{"formula": "non-crystalline ZrSiO4", "case": "one Ar atom, at one cell's bottleneck, in a ring of 2 Zr, 3 Si and 5 O atoms, centred 1.68 Å from the nearest atom of the undisturbed glass, closest contact Ar to O 2.59 Å", "xc": "rev-vdW-DF2 on r2SCAN+rVV10 geometries", "remark": "not checked against measurements; a learned potential made the glass; bonds of the glass change", "overall permeation barrier along the optimal minimum-energy path (MEP) through the glass, referenced to the isolated gas species [eV]": 2.70, "overall diffusion barrier along the optimal minimum-energy path (MEP) through the glass, referenced to the lowest-energy site [eV]": 2.30}
{"formula": "amorphous Si30B8O72 (borosilicate glass, 4 B : 15 Si)", "case": "one NH3 molecule", "xc": "r2SCAN+rVV10", "remark": "not checked against measurements; the glass is a bond-switching model; in some cells a lower path may be missing", "median activation energy of permeability for 5 model cells (peak of the lowest-barrier path across the glass, gas-phase reference) [eV]": 0.54, "permeation barrier including zero-point energy, from the gas phase to the top of the easiest path through the glass (median over 5 cells) [eV]": 0.67, "activation energy for diffusion, from the most stable site to the top of the easiest path through the glass (median of 5 cells) [eV]": 1.60, "median ZPE-corrected diffusion barrier over 5 cells, from the most stable site to the highest point of the easiest path through the amorphous network [eV]": 1.54}
{"formula": "non-crystalline TiSi2O6", "case": "one He atom, at one cell's bottleneck, in a ring of 2 Ti, 4 Si and 6 O atoms, centred 2 Å from the nearest atom of the undisturbed glass, closest contact He to O 2.32 Å", "xc": "r2SCAN on r2SCAN+rVV10 geometries", "remark": "not checked against measurements; a learned potential made the glass", "overall permeation barrier along the optimal minimum-energy path (MEP) through the glass, referenced to the isolated gas species [eV]": 0.30}
{"formula": "amorphous As2Se3", "case": "one H2 molecule, at one cell's bottleneck, centred 2.2 Å from the nearest atom of the undisturbed glass, closest contact H to Se 2.59 Å", "xc": "r2SCAN+rVV10", "remark": "not checked against measurements; a learned potential made the glass; a lower path may be missing", "overall permeation barrier along the optimal minimum-energy path (MEP) through the glass, referenced to the isolated gas species [eV]": 0.53, "overall diffusion barrier along the optimal minimum-energy path (MEP) through the glass, referenced to the lowest-energy site [eV]": 0.61, "ZPE correction to the permeation barrier [eV]": 0.09}
{"formula": "amorphous SnO2", "case": "one H2 molecule", "xc": "PBE0-D3(BJ) on r2SCAN+rVV10 geometries", "remark": "not checked against measurements; a learned potential made the glass; for the intact gas, which may also react with the glass; in some cells a lower path may be missing", "median activation energy of permeability for 5 model cells (peak of the lowest-barrier path across the glass, gas-phase reference) [eV]": 1.93, "activation energy for diffusion, from the most stable site to the top of the easiest path through the glass (median of 5 cells) [eV]": 1.79}
{"formula": "non-crystalline GeS2", "case": "one Xe atom, at one cell's bottleneck, centred 2.59 Å from the nearest atom of the undisturbed glass, closest contact Xe to S 3.30 Å", "xc": "r2SCAN+rVV10", "remark": "not checked against measurements; a learned potential made the glass; the top is approximate, as no saddle converged", "overall permeation barrier along the optimal minimum-energy path (MEP) through the glass, referenced to the isolated gas species [eV]": 0.82, "overall diffusion barrier along the optimal minimum-energy path (MEP) through the glass, referenced to the lowest-energy site [eV]": 0.83, "ZPE correction to the permeation barrier [eV]": 0.01}
{"formula": "non-crystalline GeO2", "case": "one NH3 molecule, at one cell's bottleneck, in a ring of 11 Ge and 11 O atoms, centred 1.67 Å from the nearest atom of the undisturbed glass, closest contact H to O 2.16 Å", "xc": "rev-vdW-DF2 on r2SCAN+rVV10 geometries", "remark": "not checked against measurements; a learned potential made the glass; a lower path may be missing", "overall permeation barrier along the optimal minimum-energy path (MEP) through the glass, referenced to the isolated gas species [eV]": 0.03, "overall diffusion barrier along the optimal minimum-energy path (MEP) through the glass, referenced to the lowest-energy site [eV]": 1.31}
{"formula": "non-crystalline GeSe2", "case": "one Xe atom, at one cell's bottleneck, centred 2.23 Å from the nearest atom of the undisturbed glass, closest contact Xe to Se 3.33 Å", "xc": "rev-vdW-DF2 on r2SCAN+rVV10 geometries", "remark": "not checked against measurements; a learned potential made the glass; what the saddle joins is unconfirmed; counted from a lower form of the glass; the top is approximate, as no saddle converged", "overall permeation barrier along the optimal minimum-energy path (MEP) through the glass, referenced to the isolated gas species [eV]": 1.51, "overall diffusion barrier along the optimal minimum-energy path (MEP) through the glass, referenced to the lowest-energy site [eV]": 1.68}
{"formula": "amorphous Si28B24N54C8H10 cell representing SiBCN with 8 at.% H", "case": "one NO molecule, at one cell's bottleneck, in a ring of 2 Si, 5 B, 2 C and 5 N atoms, centred 1.23 Å from the nearest atom of the undisturbed glass, closest contact O to H 1.81 Å", "xc": "rev-vdW-DF2 on r2SCAN+rVV10 geometries", "remark": "not checked against measurements; the glass is a bond-switching model; the search can miss sites where the gas takes an electron or reacts; for the intact gas, which may also react with the glass", "overall permeation barrier along the optimal minimum-energy path (MEP) through the glass, referenced to the isolated gas species [eV]": 1.47, "overall diffusion barrier along the optimal minimum-energy path (MEP) through the glass, referenced to the lowest-energy site [eV]": 1.90}
{"formula": "hydrogenated amorphous silicon carbonitride (SiCN:H) with 21% H (modelled as Si46N32C26H28)", "case": "one Ar atom, at one cell's bottleneck, in a ring of 10 Si, 6 C and 4 N atoms, centred 1.69 Å from the nearest atom of the undisturbed glass, closest contact Ar to H 2.24 Å", "xc": "r2SCAN on r2SCAN+rVV10 geometries", "remark": "not checked against measurements; the glass is a bond-switching model", "overall permeation barrier along the optimal minimum-energy path (MEP) through the glass, referenced to the isolated gas species [eV]": 1.06, "overall diffusion barrier along the optimal minimum-energy path (MEP) through the glass, referenced to the lowest-energy site [eV]": 1.00}
{"formula": "non-crystalline Al2SiO5", "case": "one Ne atom, at one cell's bottleneck, in a ring of 3 Al, 3 Si and 6 O atoms, centred 1.65 Å from the nearest atom of the undisturbed glass, closest contact Ne to O 2.29 Å", "xc": "r2SCAN on r2SCAN+rVV10 geometries", "remark": "not checked against measurements; a learned potential made the glass; bonds of the glass change", "overall permeation barrier along the optimal minimum-energy path (MEP) through the glass, referenced to the isolated gas species [eV]": 1.12, "overall diffusion barrier along the optimal minimum-energy path (MEP) through the glass, referenced to the lowest-energy site [eV]": 1.17}
{"formula": "non-crystalline Hf2Si2O5N2", "case": "one He atom", "xc": "r2SCAN on r2SCAN+rVV10 geometries", "remark": "not checked against measurements; a learned potential made the glass", "median activation energy of permeability for 5 model cells (peak of the lowest-barrier path across the glass, gas-phase reference) [eV]": 0.90}
{"formula": "amorphous SiO2 with one OH group per six Si atoms (Si36O75H6 model)", "case": "one CO2 molecule, at one cell's bottleneck, in a ring of 11 Si and 11 O atoms, centred 1.91 Å from the nearest atom of the undisturbed glass, closest contact O to H 2.18 Å", "xc": "r2SCAN+rVV10", "remark": "not checked against measurements; the glass is a bond-switching model", "overall permeation barrier along the optimal minimum-energy path (MEP) through the glass, referenced to the isolated gas species [eV]": 0.88, "overall diffusion barrier along the optimal minimum-energy path (MEP) through the glass, referenced to the lowest-energy site [eV]": 1.28, "ZPE correction to the permeation barrier [eV]": 0.05}
{"formula": "amorphous LaAlO3", "case": "one H2 molecule, at one cell's bottleneck, in a ring of 2 Al, 2 La and 4 O atoms, centred 1.79 Å from the nearest atom of the undisturbed glass, closest contact H to O 1.81 Å", "xc": "r2SCAN+rVV10", "remark": "not checked against measurements; a learned potential made the glass; for the intact gas, which may also react with the glass", "overall permeation barrier along the optimal minimum-energy path (MEP) through the glass, referenced to the isolated gas species [eV]": 1.18, "overall diffusion barrier along the optimal minimum-energy path (MEP) through the glass, referenced to the lowest-energy site [eV]": 1.24, "ZPE correction to the permeation barrier [eV]": 0.18}
{"formula": "amorphous Sc2O3", "case": "one Ne atom", "xc": "rev-vdW-DF2 on r2SCAN+rVV10 geometries", "remark": "not checked against measurements; a learned potential made the glass; in some cells one of the path's saddles is unconfirmed, so the barrier may be too low, or a lower path may be missing, or the gas only turns or shifts at the saddle", "median activation energy of permeability for 5 model cells (peak of the lowest-barrier path across the glass, gas-phase reference) [eV]": 2.74, "activation energy for diffusion, from the most stable site to the top of the easiest path through the glass (median of 5 cells) [eV]": 1.75}
{"formula": "x = 1.75 composition of a-SiOₓ modeled by Si40O70", "case": "one HF molecule, at one cell's bottleneck, centred 2.72 Å from the nearest atom of the undisturbed glass, closest contact H to O 2.05 Å", "xc": "r2SCAN+rVV10", "remark": "not checked against measurements; the glass is a bond-switching model", "overall permeation barrier along the optimal minimum-energy path (MEP) through the glass, referenced to the isolated gas species [eV]": -0.25, "overall diffusion barrier along the optimal minimum-energy path (MEP) through the glass, referenced to the lowest-energy site [eV]": 0.43, "ZPE correction to the permeation barrier [eV]": 0.03}
{"formula": "amorphous MgSiO3", "case": "one Ne atom, at one cell's bottleneck, in a ring of 4 Mg, 1 Si and 5 O atoms, centred 2.02 Å from the nearest atom of the undisturbed glass, closest contact Ne to Mg 2.27 Å", "xc": "PBE0-D3(BJ) on r2SCAN+rVV10 geometries", "remark": "not checked against measurements; a learned potential made the glass; bonds of the glass change; counted from a lower form of the glass", "overall permeation barrier along the optimal minimum-energy path (MEP) through the glass, referenced to the isolated gas species [eV]": 1.45, "overall diffusion barrier along the optimal minimum-energy path (MEP) through the glass, referenced to the lowest-energy site [eV]": 1.50}
{"formula": "non-crystalline HfAl2O5", "case": "one triplet O2 molecule, at one cell's bottleneck, in a ring of 3 Al, 2 Hf and 5 O atoms, centred 1.55 Å from the nearest atom of the undisturbed glass, closest contact O to Al 2.09 Å", "xc": "r2SCAN on r2SCAN+rVV10 geometries", "remark": "not checked against measurements; a learned potential made the glass; bonds of the glass change; the search can miss sites where the gas takes an electron or reacts; for the intact gas, which may also react with the glass; the gas is partly an ion, which semilocal DFT favours; the barrier is only a lower bound for its path; a lower path may be missing", "overall permeation barrier along the optimal minimum-energy path (MEP) through the glass, referenced to the isolated gas species [eV]": 3.80, "overall diffusion barrier along the optimal minimum-energy path (MEP) through the glass, referenced to the lowest-energy site [eV]": 2.81}
{"formula": "P-doped amorphous SiO2 (PSG) with eight Si atoms for every P atom (simulation cell Si32P4O74)", "case": "one Cl2 molecule, at one cell's bottleneck, in a ring of 9 Si, 1 P and 10 O atoms, centred 2.17 Å from the nearest atom of the undisturbed glass, closest contact Cl to O 2.72 Å", "xc": "r2SCAN on r2SCAN+rVV10 geometries", "remark": "not checked against measurements; the glass is a bond-switching model", "overall permeation barrier along the optimal minimum-energy path (MEP) through the glass, referenced to the isolated gas species [eV]": 1.63, "overall diffusion barrier along the optimal minimum-energy path (MEP) through the glass, referenced to the lowest-energy site [eV]": 1.62}
{"formula": "amorphous Y2Si2O7", "case": "one triplet O2 molecule, at one cell's bottleneck, in a ring of 2 Y, 3 Si and 5 O atoms, centred 1.28 Å from the nearest atom of the undisturbed glass, closest contact O to O 2.30 Å", "xc": "rev-vdW-DF2 on r2SCAN+rVV10 geometries", "remark": "not checked against measurements; a learned potential made the glass; bonds of the glass change; the search can miss sites where the gas takes an electron or reacts; the gas is partly an ion, which semilocal DFT favours; a lower path may be missing", "overall permeation barrier along the optimal minimum-energy path (MEP) through the glass, referenced to the isolated gas species [eV]": 2.84, "overall diffusion barrier along the optimal minimum-energy path (MEP) through the glass, referenced to the lowest-energy site [eV]": 2.50}
{"formula": "amorphous Nb2O5", "case": "one Kr atom, at one cell's bottleneck, in a ring of 6 Nb and 6 O atoms, centred 2.06 Å from the nearest atom of the undisturbed glass, closest contact Kr to O 2.77 Å", "xc": "r2SCAN+rVV10", "remark": "not checked against measurements; a learned potential made the glass; bonds of the glass change", "overall permeation barrier along the optimal minimum-energy path (MEP) through the glass, referenced to the isolated gas species [eV]": 1.33, "overall diffusion barrier along the optimal minimum-energy path (MEP) through the glass, referenced to the lowest-energy site [eV]": 1.64, "ZPE correction to the permeation barrier [eV]": 0.02}
{"formula": "non-crystalline Na2Si2O5", "case": "one H2O molecule, at one cell's bottleneck, in a ring of 4 Na, 2 Si and 6 O atoms, centred 0.4 Å from the nearest atom of the undisturbed glass, closest contact H to O 1.60 Å", "xc": "rev-vdW-DF2 on r2SCAN+rVV10 geometries", "remark": "not checked against measurements; a learned potential made the glass; bonds of the glass change; for the intact gas, which may also react with the glass; a lower path may be missing", "overall permeation barrier along the optimal minimum-energy path (MEP) through the glass, referenced to the isolated gas species [eV]": 0.38, "overall diffusion barrier along the optimal minimum-energy path (MEP) through the glass, referenced to the lowest-energy site [eV]": 1.39}
{"formula": "Si-rich a-SiN:H with 13 at.% H (Si52N56H16 model)", "case": "one H2 molecule, at one cell's bottleneck, in a ring of 7 Si and 6 N atoms, centred 1.87 Å from the nearest atom of the undisturbed glass, closest contact H to Si 1.97 Å", "xc": "r2SCAN on r2SCAN+rVV10 geometries", "remark": "not checked against measurements; the glass is a bond-switching model", "overall permeation barrier along the optimal minimum-energy path (MEP) through the glass, referenced to the isolated gas species [eV]": 1.69, "overall diffusion barrier along the optimal minimum-energy path (MEP) through the glass, referenced to the lowest-energy site [eV]": 1.56}
{"formula": "non-crystalline MgAl2O4", "case": "one Kr atom, at one cell's bottleneck, in a ring of 5 Al and 5 O atoms, centred 1.59 Å from the nearest atom of the undisturbed glass, closest contact Kr to O 2.54 Å", "xc": "rev-vdW-DF2 on r2SCAN+rVV10 geometries", "remark": "not checked against measurements; a learned potential made the glass; bonds of the glass change; a lower path may be missing; the top is approximate, as no saddle converged", "overall permeation barrier along the optimal minimum-energy path (MEP) through the glass, referenced to the isolated gas species [eV]": 5.35, "overall diffusion barrier along the optimal minimum-energy path (MEP) through the glass, referenced to the lowest-energy site [eV]": 4.08}